CHOH adsorbed on O-precovered Ru(0001) with 3.9 O atoms per nm², 1.02 nm² cell | rev-vdW-DF2 (remark: this method missed its lab check on clean surfaces; an adsorbed state may be short-lived) | ΔΔE_ads vs. clean surface (positive = weaker binding): -0.02 eV